We ran r2SCAN+rVV10 on an unsupported ZnO(110) film (NaCl structure, Fm-3m, 10 cation layers) (2×2 cell, with 5 H2O taken up on each face per 51 Å² cell) (remark: not checked against measurements) and found that its average metal–OH bond length of surface μ_2-OH is 2.01 angstrom, its average q_Bader of surface OH bound to 2 cations is -0.68 e, its average metal–OH bond length of surface μ_4-OH is 2.14 angstrom, its average q_Bader of surface OH bound to 4 cations is -0.68 e and its mean Bader charge of surface H2O species with no bonded cation neighbors is -0.02 e.

When a free-standing (111) film of 5 cation layers cut from non-polar orthorhombic (Pbcn) Hf0.5Zr0.5O2 (indexed on a 4.9 × 5.7 × 5.2 Å cell, Hf and Zr in alternate planes, with 1 HF taken up on each face per 48 Å² cell) is calculated with r2SCAN+rVV10 (remark: not checked against measurements; it may have no barrier to the lower form; sensitive to the arrangement of H; only metastable), the average cation–OH bond length for OH coordinated to 2 cations on the lower-vacuum-level face is 2.15 angstrom and the mean Bader charge on OH coordinated to 2 cations on the lower-vacuum-level side is -0.67 e.